Calculated properties

a-SiO2 terminated by OH at an areal density of 4.1 nm⁻², band of the antisymmetric deformation of CH3 bonded to N (4 modes per cell) at the reacting site after the step O-H* + SiMe3(NMe2) → O-SiMe2(NMe2)* + CH4, 1.5 nm² cell by rev-vdW-DF2 (remark: not checked against measurements; one small patch, and a learned potential made the glass; the product may have lower forms) → infrared intensity (per cell, field normal to the surface) 7.5 km/mol